DFT results

Task: estimate the r2SCAN meta-GGA result for Si-site Cl at the symmetric tilt grain boundary with (112) boundary plane and [1-10] tilt axis in C11b MoSi2 (substituting on the most open Si site, one solute atom per 0.82 nm²) (remark: not checked against measurements).
Answer: segregation energy from a substitutional site in bulk MoSi2 (negative if bound) -1.04 eV

Task: estimate the r2SCAN meta-GGA result for S substituting for Mo at the coincidence interface of tetragonal MoSi2(110) with N-terminated TiN(111) (substituting on the most open Mo site, one solute atom per 0.71 nm², matched at 4:9 surface cells, rotated by 0.1°, TiN strained by 0.9% and 0.6%) (remark: not checked against measurements; an idealized interface, with no sites tried inside the TiN).
Answer: segregation energy from a substitutional site in bulk MoSi2 (negative if bound) -2.29 eV